Computed values

When ZrTiCN (space group R3m, No. 160) is calculated with r2SCAN meta-GGA, the real part of the dielectric constant at a wavelength of 633 nm is 1.7 and the ε″(633 nm) is 4.3. We ran r2SCAN meta-GGA on ScZrPd (space group P4mm, No. 99) and found that its real part of the dielectric constant at a wavelength of 633 nm is -7.3 and its ε″(633 nm) is 16. We ran r2SCAN meta-GGA on BaNiCuSi (space group P-6m2, No. 187) and found that its real part of the dielectric constant at a wavelength of 633 nm is -2.7 and its ε″(633 nm) is 9.7. We ran r2SCAN meta-GGA on PdAg4 (space group C2/m, No. 12) and found that its real part of the dielectric constant at a wavelength of 633 nm is -8.0 and its ε″(633 nm) is 8.0.